DFT results

- monoclinic Fe₃TcO₈ in C2, No. 5: r²SCAN modulus of elasticity in shear 46 GPa, elastic modulus (E) 114 GPa
- tetragonal La₂NbO₄ in P4/mmm, No. 123: r²SCAN mass density 6.56 g/cm^3, signed distance to the hull of all other phases (positive above) 141 meV per atom, cohesive energy 6.83 eV atom⁻¹, DOS at the Fermi level 0.23 per eV per atom
- tetragonal Na₂Zn₂O₃(100) surface in P4₁2₁2, No. 92: r²SCAN ionisation energy 4.42 eV
- monoclinic Eu₂Y₂Se₅ in C2/m, No. 12: r²SCAN average volume per atom 29.6 Å^3/atom
- monoclinic ordered BiSbTe₀.₅Se₂.₅ in Pm, No. 6: r²SCAN+rVV10 average volume per atom 29.1 Å^3/atom
- monoclinic Ba₄FeNbO₈ in P2₁/c, No. 14: r²SCAN+U calculated minimum direct energy gap 3.10 eV
- tetragonal Al₂C in I4₁/amd, No. 141: r²SCAN formation enthalpy 0.13 eV atom⁻¹
- orthorhombic Lu₃CuO₆(101) surface in Ibca, No. 73: r²SCAN+U (remark: may be polar) surface energy σ 1.42 J m⁻²
- rhombohedral LiIn₂RuO₆ in R3, No. 146: r²SCAN magnetic moment 0.00 μB/atom
- TiVN2 in R-3m, no spin: r²SCAN modulus of elasticity in shear 198 GPa, elastic modulus (E) 490 GPa
- orthorhombic NaAlH₄ in Imma, No. 74: r²SCAN mass loss as H₂ in the first decomposition step 2.24 %
- cubic Th₄AuAs₃(310) surface in Pm3̄m, No. 221: r²SCAN+rVV10 surface energy σ 1.40 J m⁻²
- orthorhombic MnGaB in Pnma, No. 62: r²SCAN average volume per atom 10.8 Å^3/atom
- cubic ordered Mg₂Ge₀.₅Si₀.₅O₄ in F4̄3m, No. 216: G0W0@r²SCAN (with r²SCAN's spin-orbit coupling added) calculated G0W0+SOC direct band gap 7.44 eV, calculated ΔE_g (direct minus fundamental, SOC-corrected G0W0) 0.00 eV
- monoclinic Co₃AuO₆ in P2/m, No. 10: HSE06 formation enthalpy -0.89 eV atom⁻¹
- monoclinic CuFe(CO₃)₂ in P2₁, No. 4: r²SCAN+U+rVV10 formation enthalpy -1.35 eV atom⁻¹